{"formula": "bare Si0.5Ge0.5(100), with buckled dimers (p(2×2))", "case": "etch step (*Ge)(*GeF)(*Si)SiF → (*Ge)(*Si)SiF2 + *Ge (F moving from its neighbour; once the site has reacted with 1 F2), 1.22 nm² cell", "xc": "r2SCAN+rVV10", "remark": "its k-points omit Γ, so the gap may be too wide; one random arrangement of the alloy", "theoretical initial thin-slab band gap including surface states [eV]": 0.67, "theoretical transition-state bandgap of the thin slab with surface states [eV]": 0.71, "theoretical band gap of the thin slab with adsorbed products, including surface states [eV]": 0.69}
{"formula": "hydroxylated α-cristobalite SiO2(101) (single silanols, 4.9 OH/nm²)", "case": "reaction Ga-O-H* + TiCl4 → Ga-O-TiCl3* + HCl (next cycle's ligand exchange; following O-H* + GaMe3 → O-GaMe2* + CH4 and then O-GaMe2* + H2O → O-GaMe(OH)* + CH4 and then O-GaMe(OH)* + H2O → O-Ga(OH)2* + CH4; the grafted Ga is bonded to one O and one OH of the surface), lateral cell size 1.63 nm²", "xc": "HSE06-D3(BJ)//r2SCAN+rVV10", "remark": "the starting surface has a lower form", "theoretical band gap of the thin slab before the reaction step (surface states included) [eV]": 7.14, "pre-reaction HOMO level of the slab relative to E_vac [eV]": -8.66, "lowest unoccupied energy level of the starting slab with respect to vacuum [eV]": -1.53, "theoretical transition-state bandgap of the thin slab with surface states included [eV]": 4.13, "theoretical thin-slab band gap including surface states after the reaction and removal of any gaseous product [eV]": 5.40, "E_HOMO − E_vac of the slab after the reaction step with any gaseous product removed [eV]": -9.19}
{"formula": "AlN(10-10), with one OH on each top Al and one H on each top N", "case": "etch step *Al + *OH + HF(g) + HF(g) → *Al-F + HF(g) + H2O(g) (HF turning OH into H2O, with a second HF as the proton's relay), 0.93 nm² cell", "xc": "HSE06-D3(BJ)//r2SCAN+rVV10", "remark": "the surface is metastable, as it has a lower form", "theoretical initial thin-slab band gap including surface states [eV]": 5.85, "E_HOMO (slab, before reaction, vs. vacuum) [eV]": -7.55, "pre-reaction lowest unoccupied energy level of the slab with respect to vacuum [eV]": -1.69, "theoretical transition-state bandgap of the thin slab with surface states [eV]": 5.88, "theoretical thin-slab band gap including surface states after the reaction step and removal of any gaseous product [eV]": 5.87, "E_HOMO − E_vac of the slab (after the step, any gaseous product desorbed) [eV]": -7.78}
{"formula": "H-Ge(111) surface with each top Ge atom singly terminated", "case": "etch step (*Ge)SiH2(OH) → *GeH + SiH(OH)(g) (SiH(OH) leaving), 1.25 nm² slab model", "xc": "r2SCAN+rVV10", "remark": "its k-points omit Γ, so the gap may be too wide; the saddle covers only part of the step", "theoretical transition-state bandgap of the thin slab with surface states [eV]": 1.50}
{"formula": "α-Al2O3(0001) covered by 5.1 terminal OH and 5.1 bridging OH groups per nm²", "case": "etch step *Al + *OH + HBr(g) → *Al-Br + H2O(g) (HBr turning OH into H2O), 1.37 nm² slab model", "xc": "HSE06-D3(BJ)//r2SCAN+rVV10", "remark": "other bonds change too; the saddle covers only a later part of the step", "theoretical transition-state bandgap of the thin slab with surface states [eV]": 5.81}
{"formula": "(0001) surface of β-Si3N4 covered with NH2 (6.0 nm⁻²) and NH (6.0 nm⁻²)", "case": "reaction N-Zr(NH2)(NMe2)2* + NH3 → N-Zr(NH2)2(NMe2)* + HNMe2 (co-reactant's ligand exchange; following N-H* + Zr(NMe2)4 → N-Zr(NMe2)3* + HNMe2 and then N-Zr(NMe2)3* + NH3 → N-Zr(NH2)(NMe2)2* + HNMe2; the grafted Zr is bonded to one NH and one NH2 of the surface), lateral cell size 1.50 nm²", "xc": "HSE06-D3(BJ)//r2SCAN+rVV10", "theoretical band gap of the thin slab before the reaction step (surface states included) [eV]": 4.07, "pre-reaction HOMO level of the slab relative to E_vac [eV]": -5.15, "lowest unoccupied energy level of the starting slab with respect to vacuum [eV]": -1.08, "theoretical transition-state bandgap of the thin slab with surface states included [eV]": 3.96, "theoretical thin-slab band gap including surface states after the reaction and removal of any gaseous product [eV]": 4.08, "E_HOMO − E_vac of the slab after the reaction step with any gaseous product removed [eV]": -4.95}
{"formula": "Si(111):OH (one OH bound to each first-layer Si)", "case": "etch step (*Si)3Si(OH) + HF(g) + HF(g) → (*Si)3SiF + HF(g) + H2O(g) (HF replacing OH, with a second HF as the proton's relay), 1.15 nm² slab model", "xc": "HSE06-D3(BJ)//r2SCAN+rVV10", "remark": "its k-points omit Γ, so the gap may be too wide", "theoretical initial thin-slab band gap including surface states [eV]": 1.74, "E_HOMO (slab, before reaction, vs. vacuum) [eV]": -4.91, "pre-reaction lowest unoccupied energy level of the slab with respect to vacuum [eV]": -3.17, "theoretical transition-state bandgap of the thin slab with surface states [eV]": 1.75, "theoretical thin-slab band gap including surface states after the reaction step and removal of any gaseous product [eV]": 1.74, "E_HOMO − E_vac of the slab (after the step, any gaseous product desorbed) [eV]": -5.12}
{"formula": "hydroxylated m-HfO2(-111) (2.3 terminal OH nm⁻², 2.3 bridging OH nm⁻²)", "case": "reaction O-H* + NbCl5 → O-NbCl4* + HCl (first ligand exchange), lateral cell size 1.31 nm²", "xc": "HSE06-D3(BJ)//r2SCAN+rVV10", "theoretical band gap of the thin slab before the reaction step (surface states included) [eV]": 5.93, "pre-reaction HOMO level of the slab relative to E_vac [eV]": -7.75, "lowest unoccupied energy level of the starting slab with respect to vacuum [eV]": -1.82}